DFT results

## LaSe2 (lanthanum diselenide) (P4/nmm, tetragonal)
r2SCAN+rVV10 results
Se–Se nearest-neighbor distance: 2.98 Å
NN La–Se separation: 3.08 Å

## Ba2NiReO6 (Fm-3m)
r²SCAN results
NN Re–O separation: 1.93 Å
NN Ni–O separation: 2.10 Å
NN Ba–O separation: 2.85 Å

## ThS2Br2 (P-1)
r2SCAN+rVV10 results
S–S nearest-neighbor distance: 2.09 Å
NN Th–S separation: 2.82 Å
NN Th–Br separation: 2.93 Å

## PtSn2Bi2Se2 (C2/m, monoclinic)
r2SCAN+rVV10 results
NN Pt–Sn separation: 2.67 Å
NN Sn–Se separation: 2.73 Å
NN Pt–Bi separation: 2.75 Å

## Ti3O3N2 (Cmcm, orthorhombic)
r²SCAN results
NN Ti–O separation: 1.93 Å
NN Ti–N separation: 1.98 Å

## CoGa2S4 (cobalt thiogallate) (I-4, tetragonal)
r²SCAN results
NN Ga–S separation: 2.28 Å
NN Co–S separation: 2.29 Å

## Sc4SbTe4 (C2/m, monoclinic)
r2SCAN+rVV10 results
NN Sc–Sb separation: 2.89 Å
NN Sc–Te separation: 2.89 Å

## CdInI3 (C2/m, monoclinic)
r2SCAN+rVV10 results
NN Cd–I separation: 2.75 Å
NN In–I separation: 3.31 Å

## FeAl6 (Cmcm, orthorhombic)
r²SCAN results
NN Fe–Al separation: 2.40 Å

## BiMnO(AsO4) (P-1, triclinic)
r2SCAN+U results
NN As–O separation: 1.68 Å
NN Bi–O separation: 2.11 Å
NN Mn–O separation: 2.12 Å

## GdTa7O19 (P-6c2, hexagonal)
r²SCAN results
NN Ta–O separation: 1.91 Å
NN Gd–O separation: 2.41 Å

## CsNbOBr4 (C2, monoclinic)
r2SCAN+rVV10 results
NN Nb–O separation: 1.75 Å
NN Nb–Br separation: 2.54 Å
NN Cs–Br separation: 3.53 Å

## ThPtIn (P-62m, hexagonal)
r²SCAN results
NN Pt–In separation: 2.81 Å
NN Th–Pt separation: 3.10 Å

## TbMo6S8 (R-3, rhombohedral)
r²SCAN results
NN Mo–S separation: 2.40 Å
NN Tb–S separation: 2.71 Å

## Ag3AsO4 (silver arsenate) (P-43n, cubic)
r²SCAN results
NN As–O separation: 1.70 Å
NN Ag–O separation: 2.37 Å

## AuBO3 (P21/c, monoclinic)
r2SCAN+rVV10 results
NN B–O separation: 1.35 Å
NN Au–O separation: 1.98 Å

## Ti8N5 (P-4m2)
r²SCAN results
NN Ti–N separation: 2.00 Å

## Ag2RhCl6 (R-3, rhombohedral)
r2SCAN+rVV10 results
NN Rh–Cl separation: 2.34 Å
NN Ag–Cl separation: 2.67 Å

## BaZnF4 (Cmc21)
r²SCAN results
NN Zn–F separation: 1.96 Å
NN Ba–F separation: 2.64 Å

## SrCu (R-3m, rhombohedral)
r2SCAN+rVV10 results
Cu–Cu nearest-neighbor distance: 2.47 Å
NN Sr–Cu separation: 3.17 Å

## PdVSe4 (C2/m, monoclinic)
r2SCAN+rVV10 results
NN V–Se separation: 2.50 Å
NN Pd–Se separation: 2.52 Å

## β-quartz silica
r²SCAN results
NN Si–O separation: 1.61 Å

## Sr2Al6O11 (Pnnm, orthorhombic)
r²SCAN results
NN Al–O separation: 1.74 Å
NN Sr–O separation: 2.49 Å

## YPtGa (Pnma)
r²SCAN results
NN Pt–Ga separation: 2.59 Å
NN Y–Pt separation: 2.92 Å

## BaSe2 (barium diselenide) (I4/mmm, tetragonal)
r2SCAN+rVV10 results
Se–Se nearest-neighbor distance: 2.40 Å
NN Ba–Se separation: 3.35 Å

## fergusonite lanthanum niobate (C2/c, monoclinic)
r²SCAN results
NN Nb–O separation: 1.85 Å
NN La–O separation: 2.47 Å

## CaAu2O4 (I41/a)
r²SCAN results
NN Au–O separation: 2.01 Å
NN Ca–O separation: 2.46 Å

## zinc-blende mercury telluride
r2SCAN+rVV10 results
NN Hg–Te separation: 2.83 Å

## SrV4O9 (P4/n)
r2SCAN+U results
NN V–O separation: 1.61 Å
NN Sr–O separation: 2.54 Å

## Cs3AsS4 (cesium tetrathioarsenate) (Pnma, orthorhombic)
r2SCAN+rVV10 results
NN As–S separation: 2.17 Å
NN Cs–S separation: 3.41 Å

## β-silver gallium oxide
r²SCAN results
NN Ga–O separation: 1.84 Å
NN Ag–O separation: 2.32 Å

## CuNbO3 (C2/m, monoclinic)
r²SCAN results
NN Cu–O separation: 1.79 Å
NN Nb–O separation: 1.79 Å